Q: What does transition-state theory on r2SCAN+rVV10 give for the reaction Hf(NMe2)4 → Hf(NMe2)3* + NMe2* (Hf(NMe2)4 = tetrakis(dimethylamido)hafnium) at a full inhibitor layer of iodoethane (bound by EtI → C2H4* + I* + ½ H2; 2.5 per nm²) on clean ruthenium (0001) surface (1.57 nm² supercell, gas pressure 10 Pa) (remark: not checked against measurements; from a constrained structure, not a true saddle; the inhibitors move aside, over an unknown barrier; with estimated vibrations)?
A: The log10(ν / s⁻¹) of the reaction out of the adsorbed state at 250 °C is 8.6 and the log10[k(250 °C)/s⁻¹] for the adsorbed precursor state reacting is -9.1.

Task: estimate the LDA result for a 5-layer stack of WSe2 in AbA CaC AbA BaB AcA stacking (stacking listed bottom to top, anions in uppercase) (remark: not checked against measurements).
Answer: V_2 − V_1 (mean electrostatic potential at each layer's atoms, layers numbered from the bottom) 75.9 mV, V_3 − V_2 (mean electrostatic potential at each layer's atoms, layers numbered from the bottom) -62.2 mV, V_4 − V_3 (mean electrostatic potential at each layer's atoms, layers numbered from the bottom) -2.1 mV and V_5 − V_4 (mean electrostatic potential at each layer's atoms, layers numbered from the bottom) -76.9 mV

Task: estimate the BEEF-vdW on rescaled rev-vdW-DF2 geometries result for the C_Ti defect 1.0 Å beneath the Si-terminated (111) surface of C54-TiSi$_{2}$ (a < b < c setting, C relaxes off-site) (remark: the same calculation in rev-vdW-DF2 missed its lab check on pure metals; the clean surface is partly reconstructed; reference state: metastable, as a structure with a displaced host atom lies lower).
Answer: segregation energy E$_{seg}$ with respect to the same type of site at a depth of 4.7 Å (negative if this site is favoured) -2.09 eV

Task: estimate the r2SCAN+rVV10 result for O-deficient monoclinic Hf$_{0.25}$Zr$_{0.75}$O$_{2}$ (P21/c) with 3.12% of O sites vacant and uncompensated (fully relaxed, single Zr$_{24}$Hf$_{8}$O$_{62}$ SQS) (remark: not checked against measurements).
Answer: energy relative to the polar o-phase (Pca2_1) -29.2 meV per formula unit

Q: What does r²SCAN give for Cu [Fm$\bar{3}$m, no. 225] ([111] tensile deformation with full transverse and shear relaxation) (remark: past the first instability in r2SCAN)?
A: The spacing of the Cu-Cu neighbours stretched most by the load at 22.5% strain in tension is 2.896 Å, the spacing of the Cu-Cu neighbours stretched most by the load at 25% strain in tension is 2.940 Å and the spacing of the Cu-Cu neighbours stretched most by the load at 27.5% strain in tension is 2.985 Å.

Task: estimate the r²SCAN result for Pca2₁ Hf$_{0.5}$Zr$_{0.5}$O$_{2}$ with 6.25% Yb on cation sites, compensated by vacancies on 1.56% of O sites (fully relaxed, single Hf$_{15}$Zr$_{15}$Yb$_{2}$O$_{63}$ SQS) (remark: not checked against measurements; 4f levels left out).
Answer: calculated E$_{gap}$ (counting any defect levels) 3.87 eV

Q: What does r²SCAN give for AlCo [Pm$\bar{3}$m, no. 221] (remark: run without spin, though r2SCAN would give the crystal moments)?
A: The ΔE$_{f}$ is -0.57 eV per atom.
When it is measured, the formation enthalpy is -26.4 kcal/mol (CsCl type).

Q: What does r²SCAN give for the Ru interstitial in monoclinic HfO$_{2}$ [P2$_{1}$/c, no. 14] (net spin moment: 1 μB for charge -1, 0 μB for charge -2) (remark: one charge is never the lowest (negative U); such values missed their lab check)?
A: The E(q = -1, R$_{eq}$ of q = -2) − E(q = -1, R$_{eq}$ of q = -1) is 0.94 eV, the mean number of phonons emitted (Huang–Rhys factor) on relaxing in charge state -1 from the charge -2 geometry is 27, the effective vibrational quantum ħΩ at charge -1 along the generalized coordinate Q between charge states -1 and -2 is 28 meV, the E(q = -2, R$_{eq}$ of q = -1) − E(q = -2, R$_{eq}$ of q = -2) is 0.89 eV, the mean number of phonons emitted (Huang–Rhys factor) on relaxing in charge state -2 from the charge -1 geometry is 25 and the effective vibrational quantum ħΩ at charge -2 along the generalized coordinate Q between charge states -1 and -2 is 28 meV.

Q: What does r²SCAN give for an O atom (bonded to 2 In and 2 Zn at 1.89 to 2.30 Å) in amorphous In-Zn oxide (In:Zn = 1:2) (defect-free, quenched sample 2) (remark: such values missed their lab check; a learned potential made the glass)?
A: The ¹⁷O quadrupole coupling constant (C_Q) is -2.02 MHz and the asymmetry η$_{Q}$ of the quadrupole coupling tensor is 0.14.

Task: estimate the HSE result for the H interstitial in wurtzite AlN [P6$_{3}$mc, no. 186].
Answer: nearest-neighbour H–N distance, charge state +1 1.01 Å

Task: estimate the HSE06 on r2SCAN geometries result for heavily doped GaAs (F-43m) with 3.12% substitution of As by Te ([Te] = 6.9×10²⁰ cm⁻³) (regularly spaced neutral dopants, constrained to the pristine r2SCAN cell, no SO coupling) (remark: not checked against measurements).
Answer: dopant-induced VB edge shift (host-core reference) -0.056 eV, unfolded spectral weight of the valence band maximum 100 %, Te character of the VBM 2.9 %, energy shift of the bottom of the conduction band on doping, with the cores of the host atoms lined up -0.039 eV, spectral weight retained by the conduction band edge 97 % and Te-projected weight of the conduction-band edge 0.7 %

Q: What does rev-vdW-DF2 give for the reaction CO* → C* + O* on Sc/Si-terminated ScSi(010) (axes c < a < b) (remark: the program warned about an electronic state)?
A: The C-O separation at the saddle point for the dissociating bond is 1.99 Å, the transition-state imaginary-mode wavenumber with immobile slab atoms, sign dropped is 409 cm^-1, the Q$_{ads}$^TS (Bader, net) is -2.65 e and the zero-point energy contribution to the forward activation barrier is -0.05 eV.

Q: What does r2SCAN+rVV10 give for Y-doped layered hexagonal AlN (16.7% of cation sites, layers held flat) (lattice-matched in plane to wurtzite (0001), biaxially strained by +2%, one SQS supercell (Al$_{40}$Y$_{8}$N$_{48}$))?
A: The effective number of nearest neighbors of Al is 3.7, the average bond length of Al is 1.885 Å, the effective number of nearest neighbors of Y is 4.6, the average bond length of Y is 2.188 Å, the effective number of nearest neighbors of N is 3.5 and the average bond length of N is 1.904 Å.

Q: What does HISS give for N on O's site in amorphous In-Ga oxide (In:Ga = 1:2) (remark: a learned potential made the glass; not checked against measurements, and a related check on crystals missed)?
A: The standard deviation of the ε(+1/-1) transition level across defect sites is 0.25 eV and the σ[ε(+1/-1) − E$_{V}$] over sites is 0.26 eV.

Q: What does ωB97M-V//ωB97X-D3(BJ) give for the gas-phase ligand exchange Ti(N(CH3)2)4 + AlH(CH3)2 → TiH(N(CH3)2)3 + Al(N(CH3)2)(CH3)2 (remark: not checked against measurements)?
A: The molar reaction enthalpy Δ$_{r}$H at T = 298 K is -5.4 kJ mol⁻¹, the Gibbs free energy of the products relative to the reactants at 100 °C and 1 bar is -2.2 kJ mol⁻¹, the Gibbs free energy of the products relative to the reactants at 200 °C and 1 bar is -2.3 kJ mol⁻¹, the Gibbs free energy of the products relative to the reactants at 300 °C and 1 bar is -2.6 kJ mol⁻¹ and the Gibbs free energy of the products relative to the reactants at 400 °C and 1 bar is -3.0 kJ mol⁻¹.

Q: What does RPBE on r2SCAN+rVV10 geometries give for the Ir(001)/P4mm-PbTiO$_{3}$(001)/Ir(001) junction in short circuit (17 cation planes thick, ending in PbO, fcc Ir strained to fit the film, abrupt single-domain model) (remark: not checked against measurements)?
A: The electric field in the film perpendicular to the interfaces (positive in the polarisation direction) is 0.5 MV/cm.

Task: estimate the rev-vdW-DF2 result for a single N-for-Ru substitution in the terminating Al/Ru plane of RuAl(110) (N shifts off the site during geometry optimization) (remark: this method missed its lab check on pure metals).
Answer: substitutional incorporation energy (N source: gaseous NH$_{3}$ minus 3/2 H$_{2}$, Ru sink: crystalline Ru) 0.86 eV and segregation energy E$_{seg}$ with respect to the same type of site at a depth of 4.2 Å (negative if this site is favoured) -1.74 eV

Q: What does DD-PBE0 on HSE06 geometries give for the C-P pair (C$_\text{O}$–P$_\text{Si}$) in α-quartz SiO$_{2}$ [P3$_{2}$21, no. 154] (charge 0, spin 1/2, about C1 symmetry, nucleus: C with 1 P at 1.64 Å and 1 Si at 1.77 Å, part of the defect and with the most spin)?
A: The isotropic ¹³C hyperfine coupling constant is 63.9 MHz, the anisotropic ¹³C HFC A$_{aniso}$ (A∥ = A$_{iso}$ + 2A_aniso) is 65.9 MHz and the spin-up minus spin-down electron count in the atom's Voronoi cell is 0.801 electrons.

Task: estimate the r2SCAN-D4//PBE0-D3(BJ) result for the gas-phase reaction GaCl2(NHtBu) → GaCl2 + NHtBu (remark: not checked against measurements).
Answer: bond dissociation enthalpy (BDE) at 298 K 312.5 kJ mol⁻¹

Task: estimate the LDA result for anatase TiO$_{2}$:Al,Mo (2 Al and 1 Mo at Ti sites, 8-formula-unit cell) (energetically preferred among sampled configurations, mechanically free) (remark: the same calculation in r2SCAN+rVV10 missed its lab check; these methods wrongly put other TiO2 phases below rutile).
Answer: E − E$_{rutile}$ -13.9 meV per formula unit

Q: What does r2SCAN+rVV10 give for antipolar orthorhombic (Pbca) Hf0.5Zr0.5O2 with Gd on 6.25% of the cation sites and compensating vacancies on 1.56% of the O sites (clamped to the polar phase's (111) plane at -2% biaxial strain, in its own lowest orientation, one quasi-random Hf15Zr15Gd2O63 cell)?
A: The effective number of nearest neighbors of Gd is 6.4, the average bond length of Gd is 2.271 Å, the effective number of nearest neighbors of Hf is 6.8, the average bond length of Hf is 2.119 Å, the effective number of nearest neighbors of Zr is 6.7 and the average bond length of Zr is 2.132 Å.

Q: What does scalar-relativistic MP2 give for a pair of neutral H and F atoms in vacuum (head-on approach along the lowest potential curve found, at the stated c.m. energy) (remark: not checked against measurements)?
A: The minimum interatomic separation R$_{min}$ in a collision at 1 eV is 0.606 Å, the minimum interatomic separation R$_{min}$ in a collision at 3 eV is 0.580 Å, the minimum interatomic separation R$_{min}$ in a collision at 10 eV is 0.517 Å, the minimum interatomic separation R$_{min}$ in a collision at 30 eV is 0.4228 Å, the minimum interatomic separation R$_{min}$ in a collision at 100 eV is 0.2942 Å and the minimum interatomic separation R$_{min}$ in a collision at 300 eV is 0.1784 Å.

Q: What does PBEsol at r2SCAN's lattice give for the N interstitial in beta-Ga$_{2}$O$_{3}$ (charge 0, at a 3-fold site of O, C1 symmetry, local vibrational mode: the only one, mainly a stretch of O-N) (remark: its lab check passed, but had no case like this)?
A: The harmonic vibrational wavenumber is 1250 cm^-1.

Q: What does r2SCAN+rVV10 give for Pca2₁ ZrO$_{2}$ with 6.25% Y on cation sites, compensated by vacancies on 1.56% of O sites (ε$_{biax}$ = -2%, (111) film, one Zr$_{30}$Y$_{2}$O$_{63}$ SQS, monodomain, axes: 1 long, 3 along P (P = 0 in fluorite)) (remark: not checked against measurements)?
A: The second-order elastic constant C44 is 83 GPa, the second-order elastic constant C55 is 83 GPa and the second-order elastic constant C66 is 118 GPa.